Compound	Case	Functional	Remark	Result
reduced-density amorphous InGaZnO₄ (ρ = 4.75 g cm⁻³)	O vacancy (charge +1; the missing O was bonded to 1 In and 2 Ga; nearest metals In at 1.8 Å, Ga at 1.8 Å, Ga at 2.8 Å, Ga at 3.2 Å and Zn at 3.6 Å)	r²SCAN	not checked against measurements; a learned potential made the glass; this form is never the stable one in HSE06	standard deviation of the whole ESR pattern from In, Ga and H hyperfine splittings 149.6 mT; standard deviation of the whole ESR pattern from In, Ga and H hyperfine splittings (without the nucleus that adds most) 55.7 mT; participation ratio of the spin (as a share of a cell of about 170 atoms) 0.051
α-cristobalite SiO2(101) with 4.9 single silanols per nm²	band of the rock of CH3 bonded to Si (the highest in wavenumber of 4 such; one mode per cell) at the reacting site after the step O-H* + SiMe3Cl → O-SiMe2Cl* + CH4, 1.6 nm² cell	GGA-PBEsol	not checked against measurements; the product may have lower forms	infrared intensity (per cell, field normal to the surface) 4.4 km/mol